DFT results

DFT (LDA) predicts that the (001) surface plane of monoclinic NbAlO$_{4}$ [P2/c] (4.9 Å slab) has a calculated smallest direct gap of 2.550 eV. DFT (r2SCAN) predicts that the (100) surface plane of tetragonal InAsO$_{4}$ [I4$_{1}$/amd] (10.3 Å slab) has a calculated smallest direct gap of 2.526 eV. HISS+SOC predicts that the (110) surface plane of triclinic BiK$_{3}$O$_{4}$ [P$\bar{1}$] (7.6 Å slab) has a calculated smallest direct gap of 3.462 eV. hybrid DFT (HSE06) gives the (10-11) surface of LiSnAs [R-3m] (10.8 Å film) a calculated smallest direct gap of 1.000 eV. HSEsol gives a sheet of Sn2SSe3 [R-3m] (1 layer) a calculated smallest direct gap of 1.520 eV. DFT (PBEsol) gives the (010) surface plane of monoclinic CdPb$_{3}$SSe$_{3}$ [Cm] (8.4 Å slab) a calculated smallest direct gap of 1.407 eV. GW (G₀W₀@r²SCAN) predicts that monoclinic Ga$_{2}$Sc$_{5}$N$_{7}$ [C2/m] has a calculated smallest direct gap of 2.182 eV. DFT (PBEsol) predicts that monoclinic MoWSSe$_{3}$ [P2$_{1}$/m] has a calculated smallest direct gap of 1.272 eV. hybrid DFT (HSE06) predicts that a film with its surfaces parallel to the (100) planes of CuKO$_{2}$ (approx. thickness 9 Å, Rb instead of the outermost K) has a calculated smallest direct gap of 2.951 eV. HSE06+D3 predicts that an ultrathin sheet of monoclinic InClBr$_{2}$ [C2] (thickness of 2 layers) has a calculated smallest direct gap of 4.398 eV. hybrid DFT (HSE06) predicts that the (010) surface plane of monoclinic SnCuSbSe$_{3}$ [P2$_{1}$/m] (10.0 Å slab) has a calculated smallest direct gap of 1.051 eV. HSE12s gives monoclinic Cd$_{2}$PbSeTe$_{2}$ [Cm] a calculated smallest direct gap of 2.169 eV.